Computed values

RbBrF2 (space group P63/mmc, No. 194) by hybrid DFT (HSE06) -> computed band gap 4.6 eV
Lu2SnN (space group R-3m) by SevenNet-l3i5 (machine-learned potential) (remark: without LO-TO splitting) -> maximum zone-center phonon frequency (no LO-TO splitting) 341 cm^-1
Ta2VMo (space group Fm-3m) by DFT (PBEsol) (remark: without LO-TO splitting) -> maximum zone-center phonon frequency (no LO-TO splitting) 247 cm^-1
AlN, +1% uniaxial deformation along [0001], cell otherwise fixed by DFT (PBEsol) -> lowest zone-center optical phonon frequency (negative if imaginary) 232.9 cm^-1
HfTiTe6 (space group Pm, No. 6) by r2SCAN+rVV10 (remark: without LO-TO splitting) -> maximum zone-center phonon frequency (no LO-TO splitting) 257 cm^-1
Ta3Mo5 (space group Amm2, No. 38) by AM05 -> D(E) averaged from about 0.2 eV below to about 0.2 eV above EF 0.540 states/eV per atom
Fr2CuAgTiTe4 (space group C222) by hybrid DFT (HSE06) -> computed band gap 1.8 eV
BiTeF (space group P63mc, No. 186), (0001) in-plane biaxial strain of +2% by hybrid DFT (HSE06) -> computed band gap 1.7 eV
MgZrRhZn (space group F-43m) by hybrid DFT (HSE06) (remark: doubtful: it includes the strain energy of another functional's geometry) -> E_form -0.5 eV per atom
Pd5Sn7 (space group I4mm) by optB88-vdW (remark: doubtful: it includes the strain energy of another functional's geometry) -> E_form -0.2 eV per atom
Te2Se (space group R3m), -1% biaxial strain in the (0001) plane by rev-vdW-DF2 -> computed direct band gap 0.643 eV
TaZr2S6 (space group P-3m1, No. 164) by r2SCAN+D3(BJ) -> volume per atom 22 Å³/atom
Y3Zr3SbAs5 (space group Cm, No. 8) by DFT (r2SCAN) -> density ρ 6.229 g/cm^3, mean NN distance 2.759 Å, a 6.953 Å, length of lattice vector b 12.02 Å, lattice constant c 7.009 Å, lattice parameter β (conventional cell) 109.3 deg
YHfAg (space group P21/m, No. 11) by DFT (PBEsol) -> volume per atom 22 Å³/atom
InAl3PSb3 (space group Pmm2) by DFT (PBEsol) -> directionally averaged hole effective mass (harmonic mean) 0.155 m_e, isotropic shear modulus μ (Hill approximation) 28.62 GPa, Young's modulus (Voigt–Reuss–Hill average) 73.53 GPa, Poisson's ratio (Hill) 0.285, empirically predicted hardness HV 4.322 GPa
Sn2Pb3GeTe6 (space group P1, No. 1) by DFT (r2SCAN) -> computed band gap 0.8 eV
CsScTe2 (space group P63/mmc, No. 194) by DFT (PBEsol) -> computed band gap 0.7 eV
ZrTi3C2S2 (space group P3m1) by DFT (LDA) -> D(E) averaged from about 0.2 eV below to about 0.2 eV above EF 0.232 states/eV per atom
CsBa2TaO5 (space group Immm, No. 71) by DFT (r2SCAN) -> average electron effective mass 0.93 m_e
Hg2Cd4SeTe5 (space group P3m1, No. 156) by hybrid DFT (HSE06) -> computed direct band gap 0.720 eV
InHSe (space group P-1, No. 2) by rVV10 -> lowest zone-center optical phonon frequency (negative if imaginary) 36.80 cm^-1
TiAlGe (space group P-62m) by PBEsol+DMFT -> largest long-lived d-shell local moment in the paramagnetic state 0.282 μ_B, maximum short-time (τ = 0) d-shell moment 1.685 μ_B, quasiparticle mass enhancement 1.242
AgTl2GaF6 (space group P-3m1, No. 164) by PET-MAD-S 1.6 (machine-learned potential) -> C44 1.93 GPa, Poisson's ratio (Hill) 0.324
TiPtS3Se (space group P3m1, No. 156) by rVV10 -> volume per atom 20 Å³/atom